Calculated properties

SevenNet-0 (machine-learned potential) run on Ba2AuO2Cl [R-3m] finished: incompressibility = 44 GPa
PET-OMat-S+D3(BJ) (machine-learned potential) run on Hf2SeS3 [Pm, #6] finished: incompressibility = 39 GPa
SevenNet-0 (machine-learned potential) run on Hf3Fe2Cu [P4/mmm, #123] finished: incompressibility = 143 GPa
PET-OMAD-S (machine-learned potential) run on Zn4SiGeSe8 [I-4, #82] finished: incompressibility = 49 GPa
MACE-MPA-0 (machine-learned potential) run on Ta4W4Mo3 [C2/m, #12] finished: incompressibility = 309 GPa
rVV10 run on In2PbF4 [I4/mmm] finished: incompressibility = 28 GPa
PET-MAD-S 1.6 (machine-learned potential) run on Nb3Si5C8 [P3m1, #156] finished: incompressibility = 201 GPa
rVV10 run on W4Te3S5 [Cm, #8] finished: incompressibility = 49 GPa
EAM (force field) run on Co4Pt2Cu [R-3m, #166] finished: incompressibility = 170 GPa
PET-OMAD-S (machine-learned potential) run on La6SbAs5 [C2/m, #12] finished: incompressibility = 62 GPa
Stillinger-Weber (force field) run on CdHg4S2Se3 [Cm, #8] finished: incompressibility = 57 GPa
DFT (PBEsol) run on InGa2As2Sb [Imm2, #44] finished: incompressibility = 59 GPa
DFT (PBEsol) run on IrIn2BiO8 [Cmmm, #65] (remark: not the ground state) finished: incompressibility = 161 GPa
rVV10 run on Th2S2SeH2 [R-3m, #166] finished: incompressibility = 50 GPa
DFT (PBEsol) run on Mg3RhAg2 [P4/mmm, #123] finished: incompressibility = 85 GPa
PET-OMat-S (machine-learned potential) run on SrTaIr2Al [I-4m2] finished: incompressibility = 127 GPa